Calculated properties

| Crystal | System | Theory | Remark | Result |
|---|---|---|---|---|
| Co(acac)2 adsorbed on Si-terminated CoSi2(111) precovered with 4.0 Si per nm² | 1.49 nm² cell, acac: acetylacetonate | rev-vdW-DF2 | - | q_ads (Bader) -1.06 e; ΔΦ (after minus before adsorption) -0.98 eV; wavenumber of the stiffest harmonic adsorbate mode 3103 cm-1 |
| cyclo[CH(O)CH2CHCHCHCH] adsorbed on Mo(110) | - | rev-vdW-DF2 | - | q_ads (Bader) -1.61 e; adsorbate-induced work function change, one adsorbate per 1.12 nm² -0.91 eV; wavenumber of the stiffest harmonic adsorbate mode 3035 cm-1 |
| Al(N(CH3)2)Cl adsorbed on Al-terminated RuAl(100) | - | rev-vdW-DF2 | - | q_ads (Bader) 0.19 e; adsorbate-induced work function change, one adsorbate per 1.07 nm² 0.11 eV; wavenumber of the stiffest harmonic adsorbate mode 2986 cm-1 |
| WCl6 adsorbed at the bare (110) facet of NiAl | molecular adsorbate, areal density 1.08 nm⁻² | r2SCAN+rVV10 | partly dissociated, with a bond stretched by over 18%; at best metastable, as a reacted form is lower in r2SCAN+rVV10 | adsorbate net charge from Bader analysis -2.09 e; change in surface work function due to the adsorbate 0.75 eV; unsigned net spin moment of the adsorbate by Hirshfeld population analysis 0.73 μB |
| HfCl4 adsorbed on bare wurtzite ZnO(10-10) | coverage 0.75 per nm², intact | r2SCAN+rVV10 | - | adsorbate net charge from Bader analysis -0.04 e; ΔE_vac on adsorption 0.38 eV |
| CH3CHCHC adsorbed on Si-terminated C54-TiSi2(111) | - | rev-vdW-DF2 | - | q_ads (Bader) -1.78 e; adsorbate-induced work function change, one adsorbate per 1.36 nm² -0.32 eV; wavenumber of the stiffest harmonic adsorbate mode 3015 cm-1 |
| SiFN(CH3)2/t-WSi2(112) (Si-terminated) | - | rev-vdW-DF2 | - | q_ads (Bader) -0.30 e; adsorbate-induced work function change, one adsorbate per 1.24 nm² -0.71 eV; wavenumber of the stiffest harmonic adsorbate mode 3029 cm-1 |
| PH3 on Ru(0001) with one hcp-hollow O per four surface Ru atoms in a (2×2) arrangement | molecular adsorbate, areal density 0.99 nm⁻² | r2SCAN+rVV10 | at best metastable, as a reacted form is lower in r2SCAN+rVV10 | adsorbate net charge from Bader analysis 0.20 e; change in surface work function due to the adsorbate -0.59 eV |
| β-phase Si3N4(0001) with 6.0 NH2 and 6.0 NH per square nanometre and CH3F adsorbed on it | molecular adsorbate, areal density 0.67 nm⁻² | r2SCAN+rVV10 | - | adsorbate net charge from Bader analysis -0.03 e; ΔE_vac on adsorption 0.06 eV |
| atomic N adsorbed on fluorinated β-Ga2O3(010), with 2.9 terminal F and 8.7 bridging F per nm² | adsorbate surface density 0.73 × 10¹⁸ m⁻² | r2SCAN+rVV10 | the surface is metastable, as it has a lower form; a bond of the surface opens | adsorbate net charge from Bader analysis -0.36 e; ΔE_vac on adsorption 0.50 eV; unsigned net spin moment of the adsorbate by Hirshfeld population analysis 0.68 μB |
| atomic F adsorbed on amorphous SiO2 with 2.1 OSiMe3 and 2.1 OH per nm² | coverage 0.69 per nm² | r2SCAN+rVV10 | one small patch, and a learned potential made the glass; the surface is metastable, as it has a lower form; at best metastable, as a reacted form is lower in r2SCAN+rVV10; a bond of the surface opens | adsorbate net charge from Bader analysis -0.86 e; ΔE_vac on adsorption 0.20 eV; unsigned net spin moment of the adsorbate by Hirshfeld population analysis 0.00 μB |
| AlMe3 adsorbed on bare β-Mo2N(001) | coverage 0.69 per nm², intact | r2SCAN+rVV10 | the surface is metastable, as it has a lower form | adsorbate net charge from Bader analysis -0.06 e; change in surface work function due to the adsorbate -0.28 eV |
| SiMe3Cl adsorbed on TiN(111), with a full layer of NH in the places of the next N | molecular adsorbate, areal density 1.08 nm⁻² | r2SCAN+rVV10 | an idealized termination | adsorbate net charge from Bader analysis -0.01 e; change in surface work function due to the adsorbate -0.15 eV |
| SiCl2F adsorbate on Mo5Si3(110), Si-terminated | - | rev-vdW-DF2 | - | q_ads (Bader) -0.40 e; adsorbate-induced work function change, one adsorbate per 1.01 nm² 0.44 eV; wavenumber of the stiffest harmonic adsorbate mode 811 cm-1 |
| Ti(OiPr)4 adsorbed on hydroxylated monoclinic ZrO2(-111), with 4.5 bridging OH per nm² | molecular adsorbate, areal density 0.56 nm⁻² | r2SCAN+rVV10 | a bond of the surface opens | adsorbate net charge from Bader analysis -0.04 e; ΔE_vac on adsorption -0.49 eV |
| SF6/α-Al2O3(0001) (clean surface) | molecular adsorbate, areal density 0.73 nm⁻² | r2SCAN+rVV10 | - | adsorbate net charge from Bader analysis -0.02 e; ΔE_vac on adsorption -0.46 eV |
| Ni(EtCp)2 adsorbed on Ni-terminated δ-Ni2Si(100) (axes b < a < c) precovered with 22.9 Ni per nm² | 1.57 nm² of surface per periodic cell | rev-vdW-DF2 | - | q_ads (Bader) 0.11 e; ΔΦ (after minus before adsorption) -1.12 eV; wavenumber of the stiffest harmonic adsorbate mode 3152 cm-1 |
| AlCl3 adsorbed on Cl-terminated Ge(100)-(2×1) with one Cl per dimer atom | molecular adsorbate, areal density 0.78 nm⁻² | r2SCAN+rVV10 | - | adsorbate net charge from Bader analysis 0.02 e; ΔE_vac on adsorption 0.10 eV |
| adsorbed CH3C on the silicon-terminated (210) surface of TiSi (indexed with b < c < a) | - | rev-vdW-DF2 | - | q_ads (Bader) -1.35 e; adsorbate-induced work function change, one adsorbate per 0.97 nm² -0.29 eV; wavenumber of the stiffest harmonic adsorbate mode 2995 cm-1 |
| NH2 adsorbed on bare bixbyite In2O3(111) | coverage 0.56 per nm², intact | r2SCAN+rVV10 | a self-trapped state could be lower; the gap nearly closes, so it's sensitive to the cell and method; a bond of the surface opens | adsorbate net charge from Bader analysis 0.20 e; ΔE_vac on adsorption -0.69 eV; unsigned net spin moment of the adsorbate by Hirshfeld population analysis 0.00 μB |
| surface-bound Co(CH3N(CH3)CH2CHN(CH3)CH3)Cl2 on CoAl(110) with mixed aluminum–cobalt termination | - | rev-vdW-DF2 | some starts fell apart, so it may be short-lived | q_ads (Bader) -1.03 e; adsorbate-induced work function change, one adsorbate per 1.6 nm² -1.46 eV; wavenumber of the stiffest harmonic adsorbate mode 3067 cm-1 |
| atomic Cl adsorbed on fluorinated monoclinic HfO2(001), with 7.6 bridging F per nm² | adsorbate surface density 0.95 × 10¹⁸ m⁻² | r2SCAN+rVV10 | one of several forms of this termination; the surface is metastable, as it has a lower form | adsorbate net charge from Bader analysis -0.30 e; ΔE_vac on adsorption 0.19 eV; unsigned net spin moment of the adsorbate by Hirshfeld population analysis 0.52 μB |
| Rh(CH3C(O)CHC(CH2)O)(acac)2 adsorbed on Rh(111) | acac: acetylacetonate | rev-vdW-DF2 | - | q_ads (Bader) -1.34 e; adsorbate-induced work function change, one adsorbate per 1.57 nm² -1.23 eV; wavenumber of the stiffest harmonic adsorbate mode 3082 cm-1 |
| PH3 adsorbed on Si0.5Ge0.5(100)-(2×1), with one H on each dimer atom | coverage 0.82 per nm², intact | r2SCAN+rVV10 | one random arrangement of the alloy | adsorbate net charge from Bader analysis 0.00 e; ΔE_vac on adsorption -0.13 eV |
| N2_ad on the Si-terminated (112) facet of tetragonal MoSi2 in the presence of 16.9 preadsorbed silicon atoms per nm² | 1.24 nm² of surface per periodic cell | rev-vdW-DF2 | the surface itself rearranges; the layer rearranges into a lower form than its reference; the layer has a lower arrangement that the search missed | q_ads (Bader) -0.03 e; ΔΦ (after minus before adsorption) 0.00 eV; wavenumber of the stiffest harmonic adsorbate mode 2341 cm-1 |
| NH2(ads) on Ir(111) (1.9 CH3C5H4/nm² preadsorbed) | 1.61 nm² of surface per periodic cell | rev-vdW-DF2 | - | q_ads (Bader) -0.25 e; ΔΦ (after minus before adsorption) -0.22 eV; wavenumber of the stiffest harmonic adsorbate mode 3418 cm-1 |
| CH3CH2CHC adsorbed on Si-terminated ZrSi2(021) (axes c < a < b) | - | rev-vdW-DF2 | - | q_ads (Bader) -1.28 e; adsorbate-induced work function change, one adsorbate per 0.92 nm² -0.52 eV; wavenumber of the stiffest harmonic adsorbate mode 3011 cm-1 |
| H2S/OH:4H-SiC(0001), with each top-layer Si bonded to a single OH | molecular adsorbate, areal density 1.02 nm⁻² | r2SCAN+rVV10 | an idealized termination | adsorbate net charge from Bader analysis 0.01 e; ΔE_vac on adsorption 0.03 eV |
| (3-aminopropyl)triethoxysilane adsorbed on bare α-MoO3(010) | coverage 0.77 per nm², intact | r2SCAN+rVV10 | - | adsorbate net charge from Bader analysis 0.27 e; ΔE_vac on adsorption -1.34 eV |
| HfCp2Me2 adsorbed on bare W(110) | molecular adsorbate, areal density 0.88 nm⁻² | r2SCAN+rVV10 | partly dissociated, with a bond stretched by over 18%; at best metastable, as a reacted form is lower in r2SCAN+rVV10 | adsorbate net charge from Bader analysis -1.54 e; change in surface work function due to the adsorbate -1.57 eV |
| SiH4 adsorbed on hydroxylated MgO(111), with 13.1 bridging OH per nm² | coverage 1.09 per nm², intact | r2SCAN+rVV10 | - | adsorbate net charge from Bader analysis 0.01 e; ΔE_vac on adsorption 0.07 eV |
| CF4 adsorbed on bare Ta(110) | coverage 0.81 per nm², intact | r2SCAN+rVV10 | the program warned about an electronic state | adsorbate net charge from Bader analysis -0.06 e; change in surface work function due to the adsorbate -0.11 eV |